First-principles data

(11-20) face of alpha-AlF₃, reaction Al* + 3 F* + 2 Sn(acac)2(g) → Al vacancy + AlF(acac)2(g) + 2 SnF(acac)(g) at a top Al atom (originally bonded to 5 F), 1.39 nm² cell | rev-vdW-DF2//r2SCAN+rVV10 (remark: r2SCAN+rVV10 missed its lab check on which materials etch) | overall reaction energy, normalised to the number of atoms removed 2.13 eV
Si(111), with one H on each top Si atom, ordered monolayer of the alkyne C10H18 (Si-H* + R-C≡CH → Si-CH=CHR*, R = octyl), 5.21 molecules per nm², 2 per cell | rev-vdW-DF2 (remark: not checked against measurements) | per-molecule reaction energy ΔEr (from the uncoated surface and gaseous reactant, ΔEr < 0 favorable) -2.25 eV | grafting energy per unit area from the vapour onto the ungrafted surface (negative = favourable) -11.7 eV/nm²
monoclinic ZrO2 (space group P21/c), Re on Zr's site, net spin 3 μB at charge 0 and 2 μB at charge -1 | HSE06 (remark: such barriers missed their lab check, and real ones can be far lower) | classical electron capture barrier at charge 0 from the configuration coordinate diagram 0.00 eV | Marcus-theory energy barrier to electron capture, initial charge 0 0.00 eV
amorphous InGaZnO_x (In/Ga/Zn molar ratio 5/1/3), In atom (bonded to 5 O; 3.98 Å from the defect) at an O vacancy (charge 0; the missing O was bonded to 1 Ga and 2 Zn; nearest metals Ga at 1.6 Å, Zn at 1.7 Å, Zn at 1.7 Å, Zn at 3.0 Å and Zn at 3.2 Å) | LAK on r2SCAN geometries (remark: such values missed their lab check, which had only other elements; a learned potential made the glass) | nuclear quadrupole interaction constant C_Q(¹¹⁵In) -202 MHz
Pt₃Sb (platinum antimonide) (space group I4/mmm), r2SCAN structure | HSE06 + Boltzmann transport with a constant mean free path (remark: the same calculation in r2SCAN missed its lab check; so anisotropic that a polycrystal's value can lie far from the mean) | Hall carrier concentration nH at 295 K (from the magnitude of the mean RH) 0.383 ×10²² cm⁻³ | Hall mobility at 295 K normalized to a 1 nm mean free path 3.07 cm²/Vs
an isolated pair of neutral V and In atoms, lowest electronic state found, head-on collision, by centre-of-mass energy | scalar-relativistic ωB97M-V (remark: not checked against measurements) | minimum internuclear distance at a collision energy of 1 eV 2.099 Å | minimum internuclear distance at a collision energy of 3 eV 1.933 Å | minimum internuclear distance at a collision energy of 10 eV 1.680 Å | minimum internuclear distance at a collision energy of 30 eV 1.404 Å | minimum internuclear distance at a collision energy of 100 eV 1.102 Å | minimum internuclear distance at a collision energy of 300 eV 0.837 Å
Cr–Ag pair (neutral atoms, isolated), lowest electronic state found, head-on collision, by centre-of-mass energy | scalar-relativistic LDA (remark: not checked against measurements) | minimum internuclear distance at a collision energy of 1 eV 1.857 Å | minimum internuclear distance at a collision energy of 3 eV 1.748 Å | minimum internuclear distance at a collision energy of 10 eV 1.550 Å | minimum internuclear distance at a collision energy of 30 eV 1.323 Å | minimum internuclear distance at a collision energy of 100 eV 1.047 Å | minimum internuclear distance at a collision energy of 300 eV 0.816 Å
180° domain wall on (010) in ferroelectric orthorhombic Pca2_1 HfO₂ with Ti substituted for Hf at the wall, with the tetragonal pattern kept and the polar layers in register, charge 0, defect at (0, 0, 0) of the non-polar parent's cell, one defect per 53 Å² of wall, wall moving with oxygen staying in its cation tetrahedron | PBEsol on r2SCAN+rVV10 geometries (remark: not checked against measurements) | energy barrier for the DW to step through the point defect, easy direction of motion 0.220 eV | domain-wall step barrier through the defect, harder direction 0.337 eV | overall barrier to wall passage through the defect, lower-barrier direction 0.490 eV | largest overall uphill energy for the domain wall to get past the defect, harder of the two directions 0.491 eV | domain-wall motion barrier without the defect, for the same wall area 0.234 eV
cubic aluminum phosphide, Ga on the Al site, neutral | r2SCAN | Ga-P bond length (4 nearest P atoms) 2.37 Å | radial force constant kr between Ga and each of its 4 nearest P neighbours 5.8 eV/Å²
rhombohedral antimony telluride (space group R-3m), Y on the Sb site | HSE06 (remark: this method missed its lab check) | sole stable charge state 0.00 e
methyl-terminated amorphous SiO₂ with residual OH (2.8 Si-CH₃ and 1.4 OH per nm²), a model of SiOCH, reaction O-H* + SiMe2Cl2 → O-SiMe2Cl* + HCl (SiMe2Cl2 = dichlorodimethylsilane), 1.45 nm² cell, gas at 10 Pa | transition-state theory on HSE06-D3(BJ)//r2SCAN+rVV10 (remark: not checked against measurements; one patch of a glass that a learned potential made; the slab may have a lower form) | Ea,des of the gaseous product at 250 °C (Arrhenius) 0.25 eV | log10 of the first-order rate constant for desorption of the gaseous product in s⁻¹ at 250 °C 12.2
palladium monosilicide (space group Pnma), hop of a host Si atom into an adjacent Si vacancy, 3.54 Å jump with fractional vector -0.5, 0, 0.36 | r2SCAN + a wind-force scattering model (remark: this method missed its lab check; its sign is often wrong in transition metals) | K (= Z*w·ρ, j ∥ jump direction, negative along the electron flow) -105 uOhm cm | product of wind effective charge and resistivity, K = ρZ*_wind, current along the a axis (negative if the atom is pushed with the electrons) -115 uOhm cm | electron-wind coefficient K = Z*_wind ρ for current along c (negative for a push along the electron flow) -89 uOhm cm
a-InGaO (In:Ga = 1:1), O atom (neighbours Ga at 1.81 Å (which has 4 O), In at 2.08 Å (5 O), In at 2.20 Å (6 O); 2.58 Å from the defect) at interstitial H (charge -1; as H on metal; nearest metals In at 1.8 Å, Ga at 2.7 Å, In at 2.8 Å, Ga at 2.9 Å and Ga at 3.1 Å) | LAK ΔSCF on r2SCAN geometries (remark: not checked against measurements; a learned potential made the glass; usually not the lowest form at this charge; without the cell's charged background, about 0.2 eV higher per unit of positive charge) | ΔBE(O 1s) relative to the O mean in the defect-free film -0.46 eV
Al(CH₃)₂ClI(ads) → Al(CH₃)ClI(ads) + CH₃(ads) on Al₃Ta(110) with Al termination | rev-vdW-DF2 (remark: this method puts whole depositions too far uphill) | surface reaction energy ΔE, each adsorbate in its own cell -0.42 eV
germanium, Si–N complex (Si_Ge–N_Ge), net spin 0 μB at charge +1 and 1 μB at charge 0 | HSE06 (remark: such energies were too low in their lab check) | Eem^vert (e⁻ capture, initial q = +1) 0.48 eV | vertical optical transition energy for hole ionization at q = +1 0.31 eV
interstitial H at the coincidence interface of RuAl(110) with Ta-terminated WC-type TaN(0001), one solute atom per 1.51 nm², matched at 6:10 surface cells, rotated by 24.7°, TaN strained by 1.6% and -0.5% | PBEsol (remark: the same calculation in r2SCAN missed its lab check; an idealized interface, with no sites tried inside the TaN; the conductor would break within itself first) | change in Griffith work of interfacial separation per solute atom (Rice-Wang, negative if embrittling), solute on the RuAl fracture surface -0.64 eV
perovskite SrTiO₃ with 1 Y substituting for Ti and 1 H interstitial per 8 formula units, lowest arrangement found, stress-free, space group P1, pseudocubic axes a ≤ b ≤ c, single domain at 0 K and fixed strain | LDA (remark: the same calculation in r2SCAN+rVV10 missed its lab check; the cell is polar, so this may be a frozen ferroelectric's response; omits the quantum motion that keeps real SrTiO3 non-polar) | minimum principal static relative permittivity 43.3 | middle principal value of the diagonalised static permittivity tensor 67.1 | static dielectric constant κ along the highest-permittivity principal axis 79.4
gas-phase reaction MoF5(OH) → MoF5 + OH | r2SCAN-D4//PBE0-D3(BJ) (remark: not checked against measurements) | bond dissociation enthalpy, ΔH_298 312.6 kJ/mol
Cl substituting for one Ni atom 5.2 Å beneath the (100) surface of ferromagnetic Ni | RPBE on rescaled rev-vdW-DF2 geometries (remark: the same calculation in rev-vdW-DF2 missed its lab check on pure metals) | energy to replace nickel with chlorine, using ferromagnetic solid nickel and gas-phase HCl minus ½ H₂ as reservoirs 3.40 eV
Ga–Tc pair (neutral atoms, isolated), lowest electronic state found, relative to the separate atoms | scalar-relativistic CCSD(T) (remark: not checked against measurements) | energy relative to the separated atoms at R = 1.3 Å 38.18 eV | energy relative to the separated atoms at R = 1.4 Å 24.41 eV | energy relative to the separated atoms at R = 1.5 Å 15.33 eV | energy relative to the separated atoms at R = 1.6 Å 9.179 eV | energy relative to the separated atoms at R = 1.8 Å 2.449 eV | energy relative to the separated atoms at R = 2 Å -0.228 eV
hydroxylated α-Al2O3(0001), with 15.3 bridging OH per nm², recoil ejection of OH from the surface, kick along the outward normal to the group OH as a whole, which has 2 O-Al bonds to the surface and whose O lies 0.86 Å below the highest atom, 1.37 nm² cell at 0 K | r2SCAN molecular dynamics (remark: not checked against measurements) | estimated asymptotic outward kinetic energy of OH for an initial recoil energy of 9.031 eV 0.56 eV | estimated asymptotic outward kinetic energy of OH for an initial recoil energy of 9.747 eV 1.27 eV
gas-phase dissociative electron attachment e⁻ + SiMe2(vinyl) → SiMe2 + C2H3⁻ | ωB97M-V//ωB97X-D3(BJ) (remark: not checked against measurements) | thermochemical threshold Eth(0 K) 2.29 eV
decomposition of surface-bound MoOCl₂ to surface-bound MoCl₂ and oxygen adatom on Mo(321) | r2SCAN+rVV10//rev-vdW-DF2 (remark: this method puts whole depositions too far uphill) | surface reaction energy ΔE, each adsorbate in its own cell -0.51 eV
reaction chd* → cyclo[CH2CHCHCHCHCH]* + H* on Ru/Si-terminated CsCl-type RuSi(110), chd: 1,3-cyclohexadiene | harmonic transition-state theory on rev-vdW-DF2 (remark: this method missed its lab check on barriers) | base-10 logarithm of the forward reaction rate constant in s⁻¹ at 200 °C 5.6 | base-10 logarithm of the forward reaction rate constant in s⁻¹ at 300 °C 7.0 | base-10 logarithm of the forward reaction rate constant in s⁻¹ at 400 °C 7.9 | log10 of the reverse reaction rate per site in s⁻¹ at unit coverages and 300 °C 7.4 | log10 γ at 300 °C, γ = reaction probability per gas-surface collision 0.0
substitutional Ca_Ba at the 180° domain boundary on (100) in tetragonal BaTiO₃, with a and b clamped to SrTiO3, charge 0, defect at (0, 0, 0) of the non-polar parent's cell, one defect per 65 Å² of wall, wall moving held flat | PBEsol on r2SCAN+rVV10 geometries (remark: not checked against measurements; the defect partly reverses its neighbours) | energy barrier for the DW to step through the point defect, easy direction of motion 0.242 eV | domain-wall step barrier through the defect, harder direction 0.425 eV | overall barrier to wall passage through the defect, lower-barrier direction 0.425 eV | largest overall uphill energy for the domain wall to get past the defect, harder of the two directions 0.426 eV
gaseous Cr(PF3)2, name: bis(trifluorophosphine)chromium | ωB97M-V without VV10//ωB97X-D3(BJ) (remark: not checked against measurements) | static electronic polarizability (αxx + αyy + αzz)/3 15.2 Å³
ditantalum nitride (space group P-31m), r2SCAN structure | r2SCAN + Boltzmann transport with a constant mean free path (remark: not checked against measurements) | three-axis-averaged transverse orbital Δρ/ρ(0) at Bℓ = 100 T nm (ℓ the mean free path) 0.41 % | three-axis-averaged transverse orbital Δρ/ρ(0) at Bℓ = 1000 T nm (ℓ the mean free path) 22 % | relative resistivity change from orbital motion in a longitudinal magnetic field, averaged over three axes at Bℓ = 100 T nm 0.18 % | relative resistivity change from orbital motion in a longitudinal magnetic field, averaged over three axes at Bℓ = 1000 T nm 10 %
the gas-phase dissociative electron attachment e⁻ + AlMe2(tBu) → AlMe(tBu)⁻ + CH3 | ωB97M-V//ωB97X-D3(BJ) (remark: not checked against measurements) | thermochemical threshold Eth(0 K) 2.53 eV
gas-phase reaction SbH2(NEtMe) → SbH2(NHMe) + C2H4 | PBE0-D3(BJ) (remark: not checked against measurements) | one-step enthalpy of the transition state relative to the reactants at 298 K 251.1 kJ/mol | STS − S_reactants at 298 K and 1 bar, single step 0 J/(mol K)
In_Ge in free-standing puckered monolayer GeSe | dielectric-dependent range-separated hybrid r2SCAN (remark: such values missed their lab check) | (+/0) thermodynamic transition level above the valence band edge 0.74 eV | (+/0) thermodynamic transition level below the conduction band edge 1.92 eV | position of the +1/0 defect transition level relative to E_vac -4.78 eV | (0/-) thermodynamic transition level above the valence band edge 1.23 eV | (0/-) thermodynamic transition level below the conduction band edge 1.43 eV | position of the 0/-1 defect transition level relative to E_vac -4.29 eV
gaseous YI3, name: yttrium triiodide | ωB97M-V//ωB97X-D3(BJ) (remark: not checked against measurements; probably a little low, as the bonds to iodine come out too short) | vertical first electron affinity 1.63 eV | anion VDE 1.84 eV
body-centered tetragonal niobium dioxide (space group I4₁/a), H on the O site, on the 16f site with 3 Nb neighbours at a mean 2.04 Å | DD-RSH-CAM (remark: a lower state may be missing; a further charge may be stable; this method missed its lab check) | maximum stable charge state 1 e | lowest value of q among the stable charge states -1 e